Simulation summary

Within transition-state theory on optB88-vdW//r2SCAN+rVV10, the reaction Hf(OiPr)4 → Hf(OiPr)3* + OiPr* (Hf(OiPr)4 = tetraisopropoxohafnium) at a full inhibitor layer of acetylacetone (enol) (bound by Hacac → C5H7O2* + ½ H2; 2.7 per nm²) on bare W(110) surface (1.48 nm² cell, gas at 10 Pa) (remark: not checked against measurements; an unconfirmed saddle; with estimated vibrations) is found to have a log10 of the rate constant of the reaction from the adsorbed state in s⁻¹ (250 °C) of -17.7. The reaction [C2F3O2]* + HfCp(NMe2)3 → NMe2* + [C2F3O2]Hf(C5H5)(NMe2)2* (HfCp(NMe2)3 = (cyclopentadienyl)tris(dimethylamido)hafnium) at a full inhibitor layer of CF3COOH (bound by CF3COOH → C2O2F3* + ½ H2; 6.1 per nm²), less one molecule per cell, on bare Cu(111) surface (1.48 nm² cell, gas at 10 Pa) was studied in transition-state theory on optB88-vdW//r2SCAN+rVV10 (remark: not checked against measurements; from a constrained structure, not a true saddle; the adsorbed precursor is ionized, so this holds only at about one per cell; with estimated vibrations), where its log10 of the rate constant of the reaction from the adsorbed state in s⁻¹ (250 °C) equals -3.6. Within transition-state theory on rev-vdW-DF2//r2SCAN+rVV10, the reaction [C5H7O2]* + Ru(dmbd)(CO)3 → [C5H7O2]Ru(dmbd)(CO)2* + CO (Ru(dmbd)(CO)3 = tricarbonyl(2,3-dimethylbutadiene)ruthenium) at a full inhibitor layer of acetylacetone (enol) (bound by Hacac → C5H7O2* + ½ H2; 3.4 per nm²), less one molecule per cell, on clean TiN(100) (1.78 nm² cell, gas at 10 Pa) (remark: not checked against measurements; from a constrained structure, not a true saddle; its electronic state is in doubt; with estimated vibrations) is found to have a log10 of the rate constant of the reaction from the adsorbed state in s⁻¹ (250 °C) of -17.5. Within transition-state theory on HSE06-D3(BJ)//r2SCAN+rVV10, the reaction [C4H9S]* + Ru(tmm)(CO)3 → [C4H9S]Ru(tmm)(CO)2* + CO (Ru(tmm)(CO)3 = tricarbonyl(trimethylenemethane)ruthenium) at a full inhibitor layer of butanethiol (bound by BuSH + OH* → C4H9S* + H2O; 3.1 per nm²), less one molecule per cell, on amorphous Ta2O5 with 4.7 OH per nm² (1.27 nm² cell, gas at 10 Pa) (remark: not checked against measurements; an unconfirmed saddle; one patch of a glass that a learned potential made; the slab has a lower form; with estimated vibrations) is found to have a log10 of the rate constant of the reaction from the adsorbed state in s⁻¹ (250 °C) of -8.0. The reaction O-H* + AlMe2(OiPr) → O-AlMe(OiPr)* + CH4 (AlMe2(OiPr) = isopropoxodimethylaluminium) on amorphous Al$_2$O$_3$ surface with an OH density of 7.2 nm⁻² (1.11 nm² cell, gas at 10 Pa) was studied in transition-state theory on rev-vdW-DF2//r2SCAN+rVV10 (remark: this method missed its lab check on sticking probabilities; includes a surface proton's move; one patch of a glass that a learned potential made; the slab has a lower form; with estimated vibrations), where its log10 of the rate constant of the reaction from the adsorbed state in s⁻¹ (250 °C) equals 6.9. The reaction Hf(OtBu)4 → Hf(OtBu)3* + OtBu* (Hf(OtBu)4 = tetrakis(tert-butoxo)hafnium) at a full inhibitor layer of butylphosphonic acid (bound by BuPO3H2 → PC4H10O3* + ½ H2; 5.7 per nm²) on bare Ru(0001) surface (1.57 nm² cell, gas at 10 Pa) was studied in transition-state theory on rev-vdW-DF2//r2SCAN+rVV10 (remark: not checked against measurements; a surface atom is drawn up, over an unknown barrier; from a constrained structure, not a true saddle; the reference layer relaxed to a lower form; with estimated vibrations), where its log10 of the rate constant of the reaction from the adsorbed state in s⁻¹ (250 °C) equals -57.9. Within transition-state theory on optB88-vdW//r2SCAN+rVV10, the reaction TiCl4 → TiCl3* + Cl* (with one of the surface's OH pulled off it and onto the Ti, so that the unit has no bond to the surface) on Cu2O(100) with 5.6 bridging OH per nm² (a model of copper's native oxide) (1.43 nm² cell, gas at 10 Pa) (remark: r2SCAN+rVV10 missed its lab check on sticking probabilities; includes a rearrangement of the surface) is found to have a log10 of the rate constant of the reaction from the adsorbed state in s⁻¹ (250 °C) of 12.1. Within transition-state theory on ωB97M-V//r2SCAN+rVV10, the reaction O-[C3H9Si]* + Hf(MeCp)2Me(OMe) → O-Hf(MeCp)2(OMe)* + [C3H9Si]Me (Hf(MeCp)2Me(OMe) = methoxo(methyl)bis(methylcyclopentadienyl)hafnium) at a full inhibitor layer of (dimethylamino)trimethylsilane (bound by SiMe3(NMe2) + H* → SiC3H9* + C2H7N; 2.5 per nm²), less one molecule per cell, on amorphous HfO$_2$ surface with an OH density of 6.7 nm⁻² (1.19 nm² cell, gas at 10 Pa) (remark: not checked against measurements; an unconfirmed saddle; one patch of a glass that a learned potential made; with estimated vibrations) is found to have a log10 of the rate constant of the reaction from the adsorbed state in s⁻¹ (250 °C) of -20.2. The reaction O-H* + Ru(EtCp)2 → O-Ru(EtCp)* + EtCpH (Ru(EtCp)2 = bis(ethylcyclopentadienyl)ruthenium) at a full inhibitor layer of aniline (bound by aniline + OH* → C6H6N* + H2O; 3.6 per nm²) on (0001) surface of wurtzite CoO bearing 5.7 bridging OH groups per square nanometre, representing cobalt native oxide (1.40 nm² cell, gas at 10 Pa) was studied in transition-state theory on HSE06-D3(BJ)//r2SCAN+rVV10 (remark: not checked against measurements; a higher saddle may lie on the way; an unconfirmed saddle; other bonds change too; with estimated vibrations), where its log10 of the rate constant of the reaction from the adsorbed state in s⁻¹ (250 °C) equals -21.2. Within transition-state theory on HSE06-D3(BJ)//r2SCAN+rVV10, the reaction MoCl5 → MoCl4* + Cl* (opening one of the surface's Si-Si bonds) on Si(100) (2×1) reconstructed surface with every dimer atom capped by one H (1.18 nm² cell, gas at 10 Pa) (remark: r2SCAN+rVV10 missed its lab check on sticking probabilities; a lower path may exist; with estimated vibrations) is found to have a log10 of the rate constant of the reaction from the adsorbed state in s⁻¹ (250 °C) of 2.2. Within transition-state theory on optB88-vdW//r2SCAN+rVV10, the reaction [C6H4N3]* + MoO2Cl2 → Cl* + [C6H4N3]MoO2Cl at a full inhibitor layer of benzotriazole (bound by benzotriazole + OH* → C6H4N3* + H2O; 2.1 per nm²) on amorphous SiO$_2$ surface with an OH density of 4.1 nm⁻² (1.45 nm² cell, gas at 10 Pa) (remark: not checked against measurements; an unconfirmed saddle; one patch of a glass that a learned potential made; the slab has a lower form; with estimated vibrations) is found to have a log10 of the rate constant of the reaction from the adsorbed state in s⁻¹ (400 °C) of 2.8. Within transition-state theory on optB88-vdW//r2SCAN+rVV10, the reaction Mo(cht)(CO)2* + H2 → MoH(CO)2(cht·H)* on amorphous Si3N4 with 4.3 NH2 and 4.3 NH per nm², carrying the product of Mo(cht)(CO)3 → Mo(cht)(CO)2* + CO (1.16 nm² cell, gas at 10 Pa) (remark: not checked against measurements; a lower path may exist; its edge-sharing tetrahedra may be unusually reactive; one patch of a glass that a learned potential made; the slab has a lower form) is found to have a log10 of the rate constant of the reaction from the adsorbed state in s⁻¹ (250 °C) of -0.7.